First-principles data

RPBE on rescaled r2SCAN geometries predicts that an isolated 0.21 nm thick (110) slab of OsSi (space group Pm3̄m, cubic) (thickness of 1 atomic plane) has a density of states at the Fermi level of 1.09 states/(eV atom). r2SCAN on PBEsol geometries gives In randomly substituted for Ru in Ru (space group P6₃/mmc, hexagonal) (12.0 defects per 100 lattice sites) a density of states at the Fermi level of 0.85 states/(eV atom).